We ran DFT (PBEsol) on AgSnGaF6 (P3) and found that its atomic volume is 13.9 Å³/atom.

When silicon ditelluride (SiTe₂) (Ibam) (+1.5% equibiaxial strain in (001), other strain components zero) is calculated with r2SCANh, the calculated bandgap is 1.02 eV.

When HfSbTi₂ (P4/mmm) is calculated with r2SCAN meta-GGA, the phonon-limited in-plane resistivity ρab at 300 K is 79.69 μΩ cm, the phonon contribution to the c-axis resistivity at 300 K is 49.82 μΩ cm, the electron-phonon coupling parameter is 0.618 and the electronic MFP λe (T = 300 K) is 2.429 nm.

We ran r2SCAN meta-GGA on Ga4AsPSb2 (I-4) (+1% uniaxial strain along [100]) and found that its total energy per atom referenced to zero strain is 0.619 meV/atom and its σ (uniaxial, tension positive) is 0.803 GPa.